Calculated properties

Task: estimate the r²SCAN+D3(BJ)-ATM result for Ba2 O5 Rb1 Ta1 (Immm) (remark: doubtful: it includes the strain energy of another functional's geometry).
Answer: ΔH_f -3.0 eV atom⁻¹